DFT results

* amorphous InGaZnO4 of low density (5.53 g/cm³), In atom (neighbours O at 2.06, 2.09, 2.28, 2.37 and 2.39 Å; H at 1.91 Å; nearest metal Zn at 3.15 Å; 1.91 Å from the defect) at an O vacancy holding one H (charge +1; as H on metal; the missing O was bonded to 2 In and 1 Zn; nearest metals In at 2.1 Å, In at 2.1 Å, Zn at 2.7 Å, Zn at 3.6 Å and Zn at 3.6 Å): r2SCAN ΔSCF (remark: not checked against measurements; a learned potential made the glass; without the cell's charged background, about 0.2 eV higher per unit of positive charge) In 3d core-level binding energy shift relative to the In average in the defect-free film 0.18 eV